Computed values

At the transition-state theory on r2SCAN+rVV10 (no better than guessing on published processes) level, the initial uptake of bis(ethylcyclopentadienyl)ruthenium after the inhibitor butanal (100 Pa; a layer with a one-molecule gap in each cell wherever it stays) on bare W(110) vs. methylated a-SiO2 as a SiOCH model (2.8 nm⁻² Si-CH3, 1.4 nm⁻² OH) (precursor partial pressure 10 Pa) (remark: this method missed its lab check on sticking probabilities; first steps on ideal surfaces, not a film's selectivity; one patch of a glass that a learned potential made; the limits are for a further step that takes 1 s or no time; the slab may have a lower form; this approach missed its lab check on selectivity; uptake on SiOCH may be too high; uptake on W(110) may be too high) shows a lower limit of log10 of the uptake rate on W(110) over that on SiOCH (150 °C) of 18.8 and a upper limit of log10 of the uptake rate on W(110) over that on SiOCH (150 °C) of 22.8.